Compound	Theory	d(Ru-O) to the leaving ligand in the reactant [Å]	Total Wiberg-Mayer bond order to the dissociating ligand	Inverse compliance constant of the breaking bond [N/m]	Bader charge of the leaving ligand in the reactant [e]	ΔE_elec for dissociation into unrelaxed fragments [kJ/mol]
gas-phase reaction RuO3 → RuO2 + O	PBE0-D3(BJ)	1.664	1.56	809	-0.64	467